{"compound": "InGaZnO4 in a low-density amorphous state at 5.24 g/cm³", "system": "H that isn't a hydroxyl's at an O vacancy holding one H (charge 0; with one electron trapped on metals)", "method": "LAK on r2SCAN geometries", "remark": "not checked against measurements; a learned potential made the glass; such forms are almost never the stable ones; some sites may ionize in a larger cell; some sites aren't minima in HSE06; some sites have a separate and much higher structure than the next lower charge's", "isotropic ¹H hyperfine coupling (mean over 29 sites) [MHz]": 58, "isotropic ¹H hyperfine coupling (lowest of 29 sites) [MHz]": 4.0, "isotropic ¹H hyperfine coupling (highest of 29 sites) [MHz]": 334, "scatter (1σ) of the isotropic ¹H hyperfine coupling (over 29 sites) [MHz]": 66, "isotropic ¹H hyperfine coupling (mean over the 4 sites where it's bonded to 1 Ga) [MHz]": 33, "isotropic ¹H hyperfine coupling (mean over the 3 sites where it's bonded to 2 Ga) [MHz]": 56}